Simulation summary

With DFT (PBE), we obtain for ordered Ga0.6Al0.4Sb (R3m, no. 160) an atomic volume of 30.1 Å^3/atom.
Calculations on PbS4SiZn (R3m, no. 160) (-1.5% biaxial strain in the (0001) plane, other dimensions held) with PBE+D3(BJ) yield a density of electronic states g(E) within roughly 0.2 eV on either side of the Fermi level of 0.239 states/eV per atom, a strain energy per atom of 4.122 meV per atom and an average in-plane stress (tensile positive) of -1.954 GPa.